Simulation summary

Fe2Co3Ni3 (space group P-4m2), +2.25% biaxial strain in the (001) plane, other dimensions held by PBEsol -> net magnetic moment 1.50 μB/atom
Co (space group Fm-3m) by WC -> net magnetic moment 1.63 μB/atom; vs observed: saturation moment per atom = 1.75 μB (fcc)
Cs₃Mn₂CrF₁₂ (space group Amm2) by HSEsol -> net magnetic moment 0.61 μB/atom
TiReS₄ (space group P6̄m2) by PBEsol+D3(BJ)-ATM -> net magnetic moment 0.07 μB/atom
C15 CeMg₂ (space group Fd3̄m) by PBE -> net magnetic moment 0.35 μB/atom
Mn3CoF8 (space group P-4) by PBE+U -> net magnetic moment 0.00 μB/atom
Cr₃Co₉O₁₆ (space group C222) by r²SCAN -> net magnetic moment 0.54 μB/atom
BiVTe4 (space group C2/m) by r²SCAN -> net magnetic moment 0.25 μB/atom
CoCuAl (space group F-43m) by LDA -> net magnetic moment 0.17 μB/atom
Pd₂PtNi₅ (space group P4/mmm), with the lattice vectors of Mn₂PtNi₅ by PBEsol -> net magnetic moment 0.53 μB/atom
iron(II) iodide, ultrathin sheet, biaxial strain ε∥ = +1% by HSE06 (remark: not the ground state) -> net magnetic moment 1.33 μB/atom
K2V3O8 (space group P4bm) by r²SCAN -> net magnetic moment 0.08 μB/atom
VSeTe (space group P-3m1) by LDA (VWN) -> net magnetic moment 0.26 μB/atom
BiRuFe₂O₆ (space group R3) by PBEsol (remark: not the ground state; doubtful: the run may have ended in a false, metastable or unconverged electronic or spin state) -> net magnetic moment 0.69 μB/atom
TiVI6 (space group P-31m) by r²SCAN+rVV10 -> net magnetic moment 0.37 μB/atom
CuNi₃ (space group Pm3̄m), 8 GPa by PBEsol (remark: doubtful) -> net magnetic moment 0.35 μB/atom
chromium triiodide, ultrathin sheet, biaxial strain ε∥ = +0.75% by PBEsol -> net magnetic moment 0.75 μB/atom
CoNiCuAl₃ (space group P4mm) by PBEsol -> net magnetic moment 0.06 μB/atom
MnAs₃O₉ (space group P1̄) by PBE+U -> net magnetic moment 0.31 μB/atom
FePtNi2 (space group P-6m2) by LDA -> net magnetic moment 1.03 μB/atom
RbNiI₃ (space group P6₃/mmc) by PBEsol0 -> net magnetic moment 0.40 μB/atom
antiperovskite Co₃ZnC by r²SCAN -> net magnetic moment 0.92 μB/atom
CsTiF₃ (space group Pm3̄m) by r²SCAN -> net magnetic moment 0.40 μB/atom
siderite (FeCO3) (space group R-3c) by revTPSS -> net magnetic moment 0.80 μB/atom
EuNi2As2 (space group I4/mmm), +0.8% biaxial strain in the (001) plane by PBE -> net magnetic moment 1.36 μB/atom
Cr₃Fe₉O₁₆ (space group Pmm2) by PBE+U -> net magnetic moment 0.00 μB/atom
VAl₃O₆ (space group R3), biaxially strained by -2% in the (0001) plane by PBEsol -> net magnetic moment 0.20 μB/atom
TlNdTe₂ (space group R3̄m) by PBEsol -> net magnetic moment 0.77 μB/atom
ordered EuS₀.₅Te₀.₅ (space group R3̄m) by SCAN -> net magnetic moment 3.50 μB/atom
vanadium(II) fluoride (space group P4₂/mnm), biaxially strained by +1% in the (001) plane by r²SCAN0 -> net magnetic moment 1.00 μB/atom
NbMnPb₂Si₂ (space group C2/m) by optB88-vdW -> net magnetic moment 0.53 μB/atom
Ag2PtV3O8 (space group Cmc21) by PBE+U -> net magnetic moment 0.36 μB/atom